Simulation summary

Crystal & Case & observed & Functional & Computed E_g^dir [eV] \\
\hline
chalcopyrite GaAgS2(110) surface & 4.1 Å slab & bulk GaAgS2 (I-42d): band gap = 2.56 eV & HSE06@PBE & 3.718 \\